Q: What does MACE-MPA-0 (machine-learned potential) give for monoclinic LiSbS2 (space group C2/c, #15) (-1% biaxial strain in the (100) plane)?
A: The atomic volume is 21.3 A^3/atom.